Simulation summary

Calculations on O4 Sn2 Ti1 [P4₂/mbc] with LDA (remark: doubtful: it includes the strain energy of another functional's geometry) yield a formation energy of -2.38 eV atom⁻¹.

Calculations on ordered Mg₀.₂₅Zn₀.₅Hg₀.₂₅S₀.₂₅Te₀.₇₅ [Pm] with r²SCAN (remark: doubtful: it includes the strain energy of another functional's geometry) yield a formation energy of -0.65 eV atom⁻¹.

With LAK, we obtain for orthorhombic perovskite YInO₃ (remark: doubtful: it includes the strain energy of another functional's geometry) a formation energy of -2.92 eV atom⁻¹.

Calculations on In1 Sn4 Sr1 [Immm] with r²SCAN (remark: doubtful: it includes the strain energy of another functional's geometry) yield a formation energy of -0.26 eV atom⁻¹.

With HSE, we obtain for LaNi2SbN [Cmcm] a formation energy of -0.67 eV atom⁻¹.

With GGA-PBEsol, we obtain for Nb1 P1 Ta2 [Cmcm] a formation energy of -0.66 eV atom⁻¹.

With PET-OMAD-S (machine-learned potential), we obtain for Al2InB3P3Sb3 [P31m] a formation energy of 0.00 eV atom⁻¹.

With HSE, we obtain for Ca4 Ir1 [I4₁/amd] (remark: doubtful: it includes the strain energy of another functional's geometry) a formation energy of -0.23 eV atom⁻¹.

With GGA-PBEsol, we obtain for Au1 Pd2 Sn4 [C2/m] a formation energy of -0.36 eV atom⁻¹.

With vdW-DF-cx, we obtain for Ti8Ni2CuAg [I4/mmm] (remark: doubtful: it includes the strain energy of another functional's geometry) a formation energy of -0.20 eV atom⁻¹.

With PET-OMAD-S (machine-learned potential), we obtain for Hf1 N5 Y4 [I4/m] a formation energy of -1.92 eV atom⁻¹.

With SG4, we obtain for Cl5 Cs2 In1 [I4mm] a formation energy of -1.57 eV atom⁻¹.

With r²SCAN, we obtain for ordered Ta₀.₅Nb₀.₅Au [Cmm2] a formation energy of -0.13 eV atom⁻¹.

Calculations on Te4 V1 Zr1 [P2/m] with rVV10 yield a formation energy of -0.52 eV atom⁻¹.

Calculations on Ag1 In2 Yb1 [Cmcm] with AM05 (remark: doubtful: it includes the strain energy of another functional's geometry) yield a formation energy of -0.43 eV atom⁻¹.

Calculations on Ti4MoCo3 [P4/mmm] with r²SCAN yield a formation energy of -0.24 eV atom⁻¹.

With HSE, we obtain for Ga2 Ru1 Y6 [P-62m] (remark: doubtful: it includes the strain energy of another functional's geometry) a formation energy of -0.49 eV atom⁻¹.

Calculations on Al8 As12 Ga1 In3 [Cm] with SCAN (remark: doubtful: it includes the strain energy of another functional's geometry) yield a formation energy of -0.51 eV atom⁻¹.

With vdW-DF-cx, we obtain for Al5 Cu1 Ni6 [Immm] (remark: doubtful: it includes the strain energy of another functional's geometry) a formation energy of -0.57 eV atom⁻¹.

With MS-B86bl, we obtain for Sn2SSe3 [R-3m] (remark: doubtful: it includes the strain energy of another functional's geometry) a formation energy of -0.30 eV atom⁻¹.

Calculations on Ag7 Au1 Hf2 [Amm2] with LDA yield a formation energy of -0.03 eV atom⁻¹.

With MACE-MPA-0 (machine-learned potential), we obtain for Mg1 Pt2 Si2 [C2/m] a formation energy of -0.70 eV atom⁻¹.

Calculations on Co1 Ge4 Hf2 Nb2 Ni1 [Cm] with GGA-PBEsol yield a formation energy of -0.63 eV atom⁻¹.

Calculations on Cd2 O1 S1 [I-42d] with MACE-MPA-0 (machine-learned potential) yield a formation energy of -0.87 eV atom⁻¹.

With mBEEF, we obtain for PbAt2 [P63mc] (remark: doubtful: it includes the strain energy of another functional's geometry) a formation energy of -0.87 eV atom⁻¹.

With SevenNet-0 (machine-learned potential), we obtain for Ag1 La10 Pb6 Zn1 [P-31m] a formation energy of -0.56 eV atom⁻¹.

With vdW-DF3-opt1, we obtain for Mo2 Ru5 [R-3m] (remark: doubtful: it includes the strain energy of another functional's geometry) a formation energy of 0.14 eV atom⁻¹.

Calculations on ordered GeSe₀.₅Te₀.₅ [Pmc2₁] with mBEEF (remark: doubtful: it includes the strain energy of another functional's geometry) yield a formation energy of -0.02 eV atom⁻¹.

With PET-OMAD-S (machine-learned potential), we obtain for La2 Rh2 Zn1 [C2/c] a formation energy of -0.73 eV atom⁻¹.

Calculations on Ag8 Y3 [C2/m] with HSE (remark: doubtful: it includes the strain energy of another functional's geometry) yield a formation energy of -0.23 eV atom⁻¹.

With r²SCAN, we obtain for Ag2Ga2SO3 [C2] a formation energy of -1.17 eV atom⁻¹.

Calculations on Pb7 Se6 Te1 [C2/m] with LDA (remark: doubtful: it includes the strain energy of another functional's geometry) yield a formation energy of -0.56 eV atom⁻¹.